Computed values

- clean iridium (111) versus OH-terminated amorphous SiO<sub>2</sub> (4.1 OH/nm²), initial uptake of (cyclopentadienyl)tris(dimethylamido)hafnium with no inhibitor, p<sub>precursor</sub> = 10 Pa: transition-state theory on optB88-vdW//r2SCAN+rVV10 (no better than guessing on published processes) (remark: r2SCAN+rVV10 missed its lab check on sticking probabilities; first steps on ideal surfaces, not a film's selectivity; one patch of a glass that a learned potential made; the slab has a lower form; this approach missed its lab check on selectivity; uptake on Ir(111) may be too high) log10 of the uptake rate on Ir(111) over that on SiO2 (150 °C) 0.0, log10 of the uptake rate on Ir(111) over that on SiO2 (250 °C) 0.0, log10 of the uptake rate on Ir(111) over that on SiO2 (350 °C) 0.0